Formula, Space group, Case, Method, Remark, Result
trigonal Ti2MoN3, "P-3m1, trigonal", -, DFT (PBE), -, N(E) within ~0.2 eV of EF 0.523 states/eV per atom
hexagonal SiO2, "P6222, hexagonal", "+3.6% shear, axes [0001] and [11-20]", DFT (PBEsol), doubtful, harmonic mean of the directional hole effective masses 2.304 m0